DFT results

formula	space group	system	theory	result
rhombohedral Ba₃YIrO₆	R3̄c, No. 167	free carriers (electrons)	HSE06 + spin-orbit coupling	peak thermoelectric power factor per relaxation time at 300 K 15 ×10¹⁰ W/(m K² s); peak thermoelectric power factor per relaxation time at 600 K 39 ×10¹⁰ W/(m K² s); peak thermoelectric power factor per relaxation time at 900 K 50 ×10¹⁰ W/(m K² s)
orthorhombic Ca₂NiPt₂	Immm, No. 71	-	PBEsol + spin-orbit coupling	plasma frequency 3.0 eV; vF,rms 0.43 ×10⁶ m/s; electron–phonon coupling-weighted log-average phonon energy ħω_log 13 meV; λ-weighted rms phonon frequency √⟨ω²⟩ 17 meV; electron-phonon coupling constant λ times mean square phonon energy 33 meV²; phonon energy at which the cumulative electron-phonon coupling λ(ω) reaches half its total 12 meV